We ran PBE+U on TiVO4 in I-4m2 (+1% uniaxial strain along [001], other dimensions held) and found that its magnetic moment per atom is 0.17 Bohr magnetons per atom.
When Te in C2/m, #12 is calculated with PBEsol, the lattice parameter a is 7.514 Å, the lattice constant b is 4.336 Å, the lattice parameter c is 5.707 Å, the ρ is 6.837 g/cm3, the ⟨d_NN⟩ is 3.093 Å and the β (conventional cell) is 90.01 deg. Measurements on Te (hexagonal-rhombohedral, P3121) find a density of 6.24 g/cm³ (293 K).